ωB97X-D3(BJ) run on gaseous ScCl2(NiPr2)⁻, doublet, anion of: dichloro(diisopropylamido)scandium finished: stockholder (Hirshfeld) charge on Sc = 0.22 e, q_Hirshfeld per Cl atom = -0.40 e, Hirshfeld partial charge on the N(CH(CH₃)₂)₂ ligand = -0.42 e, Hirshfeld N_α − N_β for the Sc atom = 0.89, per-atom Cl Hirshfeld spin population = 0.02, Hirshfeld α−β spin population on the diisopropylamido ligand = 0.07